Simulation summary

- trigonal Pb₂CdSTe₂ (space group P3̄m1, #164): PBEsol compression modulus 54 GPa
- monoclinic MgGeN₂ (space group Cm, #8): PBEsol compression modulus 152 GPa